Computed values

Calculations on an O atom (of a hydroxyl; neighbours Ga at 1.97 Å (which has 5 O), In at 2.22 Å (6 O), In at 2.48 Å (6 O); H at 0.978 Å; 0.98 Å from the defect) at an O vacancy holding two H (charge +2; as one H on metal and a hydroxyl; the missing O was bonded to 2 In and 2 Zn; nearest metals Zn at 1.7 Å, Zn at 1.9 Å, In at 2.9 Å, In at 3.4 Å and Ga at 3.5 Å) in amorphous phase of InGaZnO4 (270 K/ps quench) with HSE06 ΔSCF on r2SCAN geometries (remark: a learned potential made the glass; includes a lasting rearrangement of the glass; without the cell's charged background, about 0.2 eV higher per unit of positive charge) yield an E_B(O 1s) − ⟨E_B(O 1s, defect-free film)⟩ of 1.53 eV.